formula & symmetry & case & theory & remark & isotropic ¹⁷O hyperfine coupling a [MHz] & axial ¹⁷O hyperfine coupling b (A∥ = a + 2b) [MHz] & net spin on the atom (in its Voronoi cell) [electrons] \\
\hline
HfZrO4 & Pc & W on Hf's site, polar orthorhombic phase, Hf and Zr in alternate (001) planes, charge -2, spin 1, about C1 symmetry, nucleus: O with 2 Zr at 2.12 to 2.24 Å, 1 W at 2.18 Å and 1 Hf at 2.24 Å, 2.18 Å from the atom with the most spin & PBEsol on HSE06 geometries & this charge is never the stable one & -3.31 & 2.32 & 0.082 \\